DFT results

GGA-PBE predicts that Mg2TiGeO6 (R3) (-1.6% biaxial strain in the (10-10) plane) has a strain energy per atom of 5.221 meV per atom and a ⟨σ∥⟩ (tension positive) of -4.940 GPa.
MACE-MPA-0 (machine-learned potential) gives orthorhombic GeSi2O6 (C222) (uniaxial ε_[100] = +1%, ε⊥ = 0) a strain energy per atom of 0.887 meV per atom and a longitudinal stress in uniaxial tension (+) or compression (−) of 1.911 GPa.
PET-OMAD-S (machine-learned potential) gives rhombohedral AgLi5AlSn (R3m) ([0001] axis strained uniaxially by -2.4%) a strain energy per atom of 2.760 meV per atom and a longitudinal stress in uniaxial tension (+) or compression (−) of -2.257 GPa.
MACE-MPA-0 (machine-learned potential) gives monoclinic Pb3Ti2SnO9 (Pm) ([010] axis strained uniaxially by -0.8%) a strain energy per atom of 0.334 meV per atom and a longitudinal stress in uniaxial tension (+) or compression (−) of -0.902 GPa.
r2SCAN meta-GGA predicts that sphalerite-type CdTe (+1% isotropic strain within the (111) plane) has a strain energy per atom of 1.340 meV per atom and a ⟨σ∥⟩ (tension positive) of 0.704 GPa.
GGA-PBEsol gives C54 TiSi2 (Fddd) (-2.4% equibiaxial strain in (010), other strain components zero) (remark: doubtful: it includes the strain energy of another functional's geometry) a strain energy per atom of 7.236 meV per atom.
PET-OMAD-S (machine-learned potential) predicts that rhombohedral LiNbO3 (R3c) (+0.8% isotropic strain within the (10-10) plane) has a strain energy per atom of 1.004 meV per atom and a ⟨σ∥⟩ (tension positive) of 1.877 GPa.
DFT-LDA predicts that tetragonal rutile SnO2 ([001] axis strained uniaxially by -3%) has a strain energy per atom of 11.61 meV per atom and a longitudinal stress in uniaxial tension (+) or compression (−) of -10.74 GPa.
GGA-PBEsol gives orthorhombic Ba2TiSnO6 (Amm2) ([100] axis strained uniaxially by +1.6%) a strain energy per atom of 2.276 meV per atom and a longitudinal stress in uniaxial tension (+) or compression (−) of 3.516 GPa.
PET-OMat-S+D3(BJ) (machine-learned potential) predicts that tetragonal Na2Zn2O3 (P43212) (+2% isotropic strain within the (100) plane) has a strain energy per atom of 3.155 meV per atom and a ⟨σ∥⟩ (tension positive) of 2.029 GPa.
PBE+D3 predicts that stannite Cu2CdSnS4 (I-42m) (-1.2% biaxial strain in the (001) plane) has a strain energy per atom of 1.335 meV per atom and a ⟨σ∥⟩ (tension positive) of -0.869 GPa.
MACE-MPA-0 (machine-learned potential) predicts that rhombohedral BaTiO3 (uniaxial ε_[0001] = +2%, ε⊥ = 0) has a strain energy per atom of 3.270 meV per atom and a longitudinal stress in uniaxial tension (+) or compression (−) of 3.714 GPa.